bismuth copper oxyselenide(2 0 1) slab in #129 by r2SCAN+rVV10 → E_surf 0.71 J m-2
Mo5Nb5Si6(0 1 0) slab in #8 by r2SCAN meta-GGA → E_surf 2.23 J m-2
Pd2Se(3 0 1) slab in #62 by r2SCAN+rVV10 → E_surf 0.85 J m-2
Bi4As2S3(0001) slab in #164 by r2SCAN+rVV10 → E_surf 0.15 J m-2
Ir2ZnAl in P4/mmm, (001) surface by r2SCAN meta-GGA → E_surf 2.38 J m-2
A15 triniobium tin(1 1 0) slab by r2SCAN meta-GGA → E_surf 2.11 J m-2
ordered Bi2Se1.5S1.5(0 1 2) slab in #26 by r2SCAN+rVV10 → E_surf 0.40 J m-2
Ta3S2 in I4/mmm, (001) surface by r2SCAN+D4 → E_surf 0.21 J m-2
Ta4CaO11(11-20) slab in #182 by r2SCAN meta-GGA → E_surf 1.05 J m-2
ordered Ga0.25Al0.75As(3 1 0) slab in #215 by r2SCAN meta-GGA → E_surf 1.05 J m-2
MnHg7Rb16F32(2 0 1) slab in #123 by r2SCAN meta-GGA → E_surf 0.28 J m-2
beta′-ZnAg(2 1 1) slab by r2SCAN meta-GGA → E_surf 1.01 J m-2